First-principles data

DFT (r2SCAN) predicts that Ga-site In (In_Ga) (4-fold site) in orthorhombic Ga3Pt4Y2Si (C222) (1 of 9 replaced) has a cell length a of 5.868 Å, a b lattice parameter of 5.870 Å, a lattice constant c of 10.58 Å, an average distance from the impurity site to the 4 nearest atoms of 2.601 Å and an atomic volume change ΔΩ/Ω0 of 1.379 %.

DFT (r2SCAN) gives the trigonal InCuPd2 (11-20) surface (P3m1) (film thickness 7.3 Å) an average nearest-neighbour interatomic distance of 2.565 Å, a film thickness (nucleus to nucleus) of 6.978 Å and a shortest interatomic distance of 2.415 Å.

DFT (r2SCAN) gives Au substituting for Co in TaCoCuAl (P4mm) (1 in 8) an energy of substitution of 0.9 eV.

DFT-PBEsol predicts that a neutral O vacancy (V_O) (1-fold site) in hexagonal PuKCO5 (P63/mmc) (48-atom host supercell) has a mean radial shift ⟨Δr⟩ of the defect's first neighbours (negative if inward) of 0.058 Å and a displacement d_max of the most displaced host atom of 0.192 Å.

r2SCAN+D3(BJ) gives tetragonal PbMg2SiP4 (I-4) an electron effective mass of 0.35 mₑ.

r2SCAN+rVV10 gives Li-site Co (Co_Li) in hexagonal lithium niobite (LiNbO2) (P63/mmc) (1 of 8 replaced) a total spin moment ms of the cell of 2 μ_B and a maximum spin magnetic moment on a single atom of 1.890 μ_B.

SCAN+rVV10 gives the tetragonal Hf3Si (100) surface (I4/mmm) (film thickness 8.2 Å) a work function of 4.0 eV.

hybrid DFT (HSE06) gives the monoclinic Au6HfMg5 (100) surface (C2/m) (film thickness 13.9 Å) a work function of 4.1 eV.